{"compound": "reaction Ru(C2H4)Cp(CO)2* → RuCp(CO)2* + C2H4* on Ru(10-15)", "method": "rev-vdW-DF2", "remark": "the saddle is mainly another motion than the bond's breaking", "length of the breaking Ru-C bond in the transition state [Å]": 2.53, "imaginary frequency of the transition state (magnitude, rigid slab) [cm-1]": 65, "net Bader charge on the adsorbate in the activated complex [e]": -1.41, "ZPE correction to the forward barrier [eV]": -0.01}
{"compound": "reaction Ru(acac)2(CO)* → Ru(acac)2* + CO* on Ru/Si-terminated CsCl-type RuSi(110)", "system": "acac: acetylacetonate", "method": "rev-vdW-DF2", "length of the breaking Ru-C bond in the transition state [Å]": 2.66, "imaginary frequency of the transition state (magnitude, rigid slab) [cm-1]": 73, "net Bader charge on the adsorbate in the activated complex [e]": -0.75, "ZPE correction to the forward barrier [eV]": -0.07}
{"compound": "reaction Ru(tmm)(CO)2* → Ru(CO)2* + tmm* on Al-terminated RuAl(100)", "system": "tmm: trimethylenemethane", "method": "rev-vdW-DF2", "length of the breaking Ru-C bond in the transition state [Å]": 2.85, "imaginary frequency of the transition state (magnitude, rigid slab) [cm-1]": 44, "net Bader charge on the adsorbate in the activated complex [e]": -3.15, "ZPE correction to the forward barrier [eV]": -0.03}